Calculated properties

- Ga8ZrGe3Br32 in C2/m: rev-vdW-DF2 atomic volume 32.2 Å^3/atom
- Co10SnGe2O16 in R-3m: r2SCAN+U density ρ 6.07 g cm⁻³, signed distance to the hull of all other phases (positive above) 30 meV atom⁻¹
- ZrTa5C6(131) in C2/m: r2SCAN meta-GGA WF 3.39 eV
- Sc2TiN3 in P-3m1: r2SCAN meta-GGA average surface energy of the equilibrium crystal shape 1.391 J/m^2, Wulff area ratio A_{hkl}/A_total for the dominant form 100 %, Wulff shape flatness 1, elongation of the Wulff shape 1.01, particle sphericity from the Wulff construction 0.81, formation energy of a 5 nm nanoparticle -1.966 eV atom⁻¹
- Ga3O3N in Imm2: r2SCAN meta-GGA magnetic moment per atom 0.00 μB/atom
- breithauptite (NiSb) in P6_3/mmc: r2SCAN meta-GGA bulk modulus 125 GPa
- Ag2CdSiTe3Se(221) in Cm: r2SCAN+rVV10 surface formation energy 0.40 J/m^2
- ScTi2N3 in Immm: r2SCAN meta-GGA elongation of the Wulff shape 1, Wulff shape flatness 1, average surface energy of the equilibrium crystal shape 1.446 J/m^2, formation energy of a 5 nm nanoparticle -1.872 eV atom⁻¹, particle sphericity from the Wulff construction 0.81
- Pd2CuIn in I4/mmm: r2SCAN meta-GGA shear modulus of elasticity 52 GPa, tensile modulus 139 GPa
- Ti2ReB2(201) in P4/mbm: the study of a molecule's splitting in DFT (r2SCAN, on a path from the gas that only a learned potential relaxed) (remark: on (201)) energy barrier for dissociating gaseous H2 on the surface (r²SCAN) 0 eV
- Ag26HgF27(111) in Fm-3m: r2SCAN meta-GGA surface formation energy 0.52 J/m^2
- Sc2CSb in P63/mmc: r2SCAN meta-GGA bulk modulus 106 GPa
- Cu2InBS4 in I-4: r2SCANh magnetic moment per atom 0.00 μB/atom
- Ta8Pd40Au16B in Pmmm, no spin: r2SCAN meta-GGA atomic volume 15.7 Å^3/atom
- Y8Sc7MoO24 in P-1: r2SCAN0 formation energy from the elements -3.80 eV atom⁻¹
- Pb in Fm-3m: r2SCAN meta-GGA formation energy from the elements 0.00 eV atom⁻¹
- ordered Ga0.25Al0.75Sb(110) in P-43m: r2SCAN+rVV10 surface formation energy 0.75 J/m^2
- PrNi5 in P6/mmm: r2SCAN meta-GGA (remark: 4f moments left out) magnetic moment per atom 0.31 μB/atom
- GdBrF2 in R-3m: r2SCAN meta-GGA (remark: the magnetic order is undecided) largest local moment 6.88 μB, magnetization 1.09 T, FM stabilisation energy against the most favourable competing order 0.0 meV per magnetic atom
- ScHf5N4 in C2/m, dilute Pd solute: r2SCAN meta-GGA enthalpy of solution of Pd 1.30 eV, enthalpy of solution of Pd at saturation 2.84 eV, ΔV per Pd atom -0.8 Å^3
- AgUF6 in P4_2/mcm: r2SCAN meta-GGA formation energy from the elements -3.18 eV atom⁻¹
- Mn2Co3Al in P-3m1, (0001) surface: r2SCAN meta-GGA surface formation energy 2.73 J/m^2
- double perovskite Ba2YSbO6 in Fm-3m: r2SCAN meta-GGA shear modulus of elasticity 86 GPa, tensile modulus 216 GPa
- double perovskite Gd2ZnTiO6: r2SCAN+U+rVV10 formation energy from the elements -3.31 eV atom⁻¹
- C54 TiSi2, elements: metals: r2SCAN meta-GGA lowest E_f (antisite pair) 4.03 eV
- La2O2(O2) in C2/m, interstitial H atom (H_{i}): the study of a defect (r2SCAN, against HSE06's band edges) E_form (mid-gap Fermi level, growth conditions favoring the defect) 0.35 eV
- ordered Ga0.5Al1.5O3 in P-1: an optimally tuned hybrid (PBE-based, with a spin-orbit correction) calculated Eg^dir − Eg (optimally tuned hybrid) 0.16 eV
- ScAl53N54 in R3: r2SCAN meta-GGA magnetic moment per atom 0.00 μB/atom
- HfTi2N in P63/mmc, (10-11) surface: r2SCAN meta-GGA surface formation energy 2.12 J/m^2
- ScInTe3 in R3m, elements: metals: r2SCAN meta-GGA lowest E_f (antisite pair) 1.21 eV
- GaO in Imm2: r2SCAN meta-GGA atomic volume 15.3 Å^3/atom
- Mo2IrB2 in Pnnm: DFT (PBEsol) density ρ 12.20 g cm⁻³, signed distance to the hull of all other phases (positive above) 41 meV atom⁻¹, DOS(EF) 0.49 per eV per atom